{"formula": "monoclinic Cu₂B₂SeS₃", "sg": "C2", "xc": "r2SCAN", "electron effective mass mn* (density of states) [m0]": 0.47, "NC (300 K) [cm⁻³]": 8e+18, "energy separation between the two lowest conduction bands [eV]": 1.13, "mh* [m0]": 0.67, "hole density-of-states effective mass [m0]": 0.84, "NV (300 K) [cm⁻³]": 1.9e+19}
{"formula": "CsNaPdAs2", "sg": "Cmcm", "xc": "r²SCAN+rVV10", "electron effective mass mn* (density of states) [m0]": 2.6, "NC (300 K) [cm⁻³]": 1.1e+20, "energy separation between the two lowest conduction bands [eV]": 0.00, "mh* [m0]": 0.61, "hole density-of-states effective mass [m0]": 1.4, "NV (300 K) [cm⁻³]": 4.3e+19}
{"formula": "orthorhombic Ag₅VS₄F₂", "sg": "Amm2", "xc": "r2SCAN", "electron effective mass mn* (density of states) [m0]": 0.93, "NC (300 K) [cm⁻³]": 2.2e+19, "energy separation between the two lowest conduction bands [eV]": 0.22, "mh* [m0]": 0.93, "hole density-of-states effective mass [m0]": 3.4, "NV (300 K) [cm⁻³]": 1.5e+20}
{"formula": "monoclinic Tl₂HgAuCl₆", "sg": "C2/m", "xc": "r²SCAN+rVV10", "electron effective mass mn* (density of states) [m0]": 9.2, "NC (300 K) [cm⁻³]": 7e+20, "energy offset of the next same-spin conduction band [eV]": 1.24, "mh* [m0]": 7.2, "hole density-of-states effective mass [m0]": 7.0, "NV (300 K) [cm⁻³]": 4.7e+20}
{"formula": "tetragonal Tl₂HgCl₂F₂", "sg": "I4/mmm", "xc": "r²SCAN+rVV10", "electron effective mass mn* (density of states) [m0]": 0.56, "NC (300 K) [cm⁻³]": 1.1e+19, "energy separation between the two lowest conduction bands [eV]": 3.31, "mh* [m0]": 1.5, "hole density-of-states effective mass [m0]": 4.5, "NV (300 K) [cm⁻³]": 2.4e+20}
{"formula": "orthorhombic BaTe₂", "sg": "Pnma", "xc": "r²SCAN+rVV10", "electron effective mass mn* (density of states) [m0]": 1.5, "NC (300 K) [cm⁻³]": 4.8e+19, "energy separation between the two lowest conduction bands [eV]": 0.00, "mh* [m0]": 0.45, "hole density-of-states effective mass [m0]": 1.0, "NV (300 K) [cm⁻³]": 2.7e+19}
{"formula": "tetragonal Fr₃Hg₂Cl₂F₅", "sg": "I4/mmm", "xc": "r²SCAN+rVV10", "electron effective mass mn* (density of states) [m0]": 0.45, "NC (300 K) [cm⁻³]": 7.5e+18, "energy separation between the two lowest conduction bands [eV]": 1.50, "mh* [m0]": 2.7, "hole density-of-states effective mass [m0]": 3.7, "NV (300 K) [cm⁻³]": 1.8e+20}
{"formula": "Rb2Ag2HfSe4", "sg": "C222", "xc": "r²SCAN+rVV10", "electron effective mass mn* (density of states) [m0]": 0.35, "NC (300 K) [cm⁻³]": 5.3e+18, "energy separation between the two lowest conduction bands [eV]": 0.76, "mh* [m0]": 0.89, "hole density-of-states effective mass [m0]": 2.8, "NV (300 K) [cm⁻³]": 1.1e+20}